We ran binary-encounter-Bethe (BEB) theory on G0W0 levels//ωB97X-D3(BJ) on gaseous Sc(SH) (name: (sulfanyl)scandium) (remark: not checked against measurements; a ground state's spin is unsure; spin-contaminated) and found that its total electron-impact ionization cross section at 8 eV is 0.621 Å², its total electron-impact ionization cross section at 10 eV is 1.46 Å², its total electron-impact ionization cross section at 12 eV is 2.74 Å², its total electron-impact ionization cross section at 15 eV is 4.49 Å², its total electron-impact ionization cross section at 20 eV is 6.64 Å² and its total electron-impact ionization cross section at 30 eV is 8.93 Å². We ran binary-encounter-Bethe (BEB) theory on Hartree-Fock orbitals with an ωB97M-V threshold on gaseous Ta(NMe2)2 (name: bis(dimethylamido)tantalum) (remark: not checked against measurements) and found that its total electron-impact ionization cross section at 8 eV is 0.913 Å². When gaseous Mg(NH2)(NHtBu) (name: amido(tert-butylamido)magnesium) is calculated with binary-encounter-Bethe (BEB) theory on G0W0 levels//ωB97X-D3(BJ) (remark: not checked against measurements), the total electron-impact ionization cross section at 8 eV is 0.00379 Å², the total electron-impact ionization cross section at 10 eV is 0.611 Å², the total electron-impact ionization cross section at 12 eV is 1.45 Å², the total electron-impact ionization cross section at 15 eV is 3.72 Å², the total electron-impact ionization cross section at 20 eV is 8.38 Å² and the total electron-impact ionization cross section at 30 eV is 14.8 Å². We ran binary-encounter-Bethe (BEB) theory on G0W0 levels//ωB97X-D3(BJ) on gaseous Nb(NtBu)Br (name: bromo(tert-butylimido)niobium) (remark: not checked against measurements) and found that its total electron-impact ionization cross section at 8 eV is 0.213 Å², its total electron-impact ionization cross section at 10 eV is 0.873 Å², its total electron-impact ionization cross section at 12 eV is 2.44 Å², its total electron-impact ionization cross section at 15 eV is 5.80 Å², its total electron-impact ionization cross section at 20 eV is 11.5 Å² and its total electron-impact ionization cross section at 30 eV is 18.8 Å². When gaseous CaCl (name: calcium monochloride) is calculated with binary-encounter-Bethe (BEB) theory on G0W0 levels//ωB97X-D3(BJ) (remark: not checked against measurements), the total electron-impact ionization cross section at 8 eV is 0.910 Å², the total electron-impact ionization cross section at 10 eV is 1.75 Å², the total electron-impact ionization cross section at 12 eV is 2.77 Å², the total electron-impact ionization cross section at 15 eV is 4.47 Å², the total electron-impact ionization cross section at 20 eV is 6.33 Å² and the total electron-impact ionization cross section at 30 eV is 8.05 Å². We ran binary-encounter-Bethe (BEB) theory on G0W0 levels//ωB97X-D3(BJ) on gaseous Mo(cod)(CO) (name: carbonyl(1,5-cyclooctadiene)molybdenum) (remark: not checked against measurements) and found that its total electron-impact ionization cross section at 8 eV is 0.775 Å², its total electron-impact ionization cross section at 10 eV is 2.38 Å², its total electron-impact ionization cross section at 12 eV is 4.32 Å², its total electron-impact ionization cross section at 15 eV is 8.12 Å², its total electron-impact ionization cross section at 20 eV is 15.1 Å² and its total electron-impact ionization cross section at 30 eV is 24.7 Å².